Task: estimate the r2SCAN+rVV10 result for Fm-3m CoO(100) on Imma Zn2SnO4(001) [spinel (100)].
Answer: work of separation W_sep 2.48 J/m^2, shortest interfacial contact distance 2.07 Å and interface dipole potential -0.205 eV

Task: estimate the r2SCAN+rVV10 result for SnSe2(0001)/Bi2Se3(0001).
Answer: work of separation W_sep 0.242 J/m^2, shortest interfacial contact distance 3.42 Å and interface dipole potential -0.0250 eV

Q: What does r2SCAN+rVV10 give for B(01-12)/ZnO(10-10)?
A: The work of separation W_sep is 2.91 J/m^2, the shortest interfacial contact distance is 1.43 Å and the interface dipole potential is 0.786 eV.

Q: What does r2SCAN+rVV10 give for ScS(100)/ZrSiS(001)?
A: The work of separation W_sep is 1.27 J/m^2, the shortest interfacial contact distance is 2.65 Å and the work function of ScS minus that of ZrSiS is -1.90 eV.